Computed values

Q: What does HSE06 give for TiAg5 (P4/mmm) (remark: doubtful: a missing or small moment may come from starting with too little spin, or none)?
A: The density of states within about 0.2 eV of the Fermi energy is 0.515 states/eV per atom.

Q: What does HISS+SOC give for Au2GeSb (R3m)?
A: The density of states within about 0.2 eV of the Fermi energy is 0.392 states/eV per atom and the ⟨v_F⟩ is 10.00 10⁵ m/s.

Task: estimate the HISS result for Ta2MoSe4Te2 (P3m1) (-3.6% uniaxial strain along [11-20], other dimensions held).
Answer: density of states within about 0.2 eV of the Fermi energy 0.506 states/eV per atom

Task: estimate the LDA result for ZrCuIn (F-43m).
Answer: density of states within about 0.2 eV of the Fermi energy 0.129 states/eV per atom, G_H 64.30 GPa, Young's modulus (Voigt–Reuss–Hill average) 164.1 GPa, elastic modulus C11 222.6 GPa, elastic modulus C12 71.76 GPa and elastic modulus C44 57.80 GPa

Task: estimate the r²SCAN+rVV10+SOC result for HfSb2 (P4/nmm) (+4.5% shear strain between [110] and [001]).
Answer: density of states within about 0.2 eV of the Fermi energy 0.325 states/eV per atom, E_strained − E_unstrained 4.376 meV/atom and shear stress 1.345 GPa

Task: estimate the SOGGA result for Al4P3As (R-3m).
Answer: density of states within about 0.2 eV of the Fermi energy 0.296 states/eV per atom

Q: What does LDA give for C40 VSi2 (P6_222)?
A: The density of states within about 0.2 eV of the Fermi energy is 0.585 states/eV per atom.

Q: What does PBEsol+SOC give for YMo2B6 (P6/mmm) (on the lattice of YNb2B6)?
A: The density of states within about 0.2 eV of the Fermi energy is 0.514 states/eV per atom.

Task: estimate the r2SCAN result for HfAu4Zn (Cmmm).
Answer: density of states within about 0.2 eV of the Fermi energy 0.345 states/eV per atom, direction-averaged Drude plasma frequency 4.772 eV and ⟨ρλ⟩ (orientational average) 16.69 10⁻¹⁶ Ω m²

Q: What does r²SCAN+D3(BJ)-ATM give for AuCu (I4_1/amd)?
A: The density of states within about 0.2 eV of the Fermi energy is 0.282 states/eV per atom and the ⟨v_F⟩ is 10.89 10⁵ m/s.

Task: estimate the rSCAN result for Nb3W5 (C2).
Answer: density of states within about 0.2 eV of the Fermi energy 0.462 states/eV per atom

Q: What does LDA give for Ir3Co (Pm-3m)?
A: The density of states within about 0.2 eV of the Fermi energy is 1.408 states/eV per atom.